YCu3Te3 (R-3) by r²SCAN => shear modulus G 15.3 GPa, elastic modulus 41.9 GPa, Poisson's coefficient ν 0.37, theoretical density 6.58 g/cm3, inverse volume compressibility 51.7 GPa, universal anisotropy index A^U 5.8 [measured: YCu3Te3 (trigonal, P-3): density 6.3 g/cm³ (X-ray)]
CsTi5Se8 (C2/m) by r²SCAN => Cs 5p electron count per atom (filled states) 6.0, occupied Cs 5p band center relative to the Fermi level -9.38 eV, Ti 3d electron count per atom (filled states) 2.7, occupied Ti 3d band center relative to the Fermi level -2.55 eV, Se 4p electron count per atom (filled states) 4.7, occupied Se 4p band center relative to the Fermi level -3.62 eV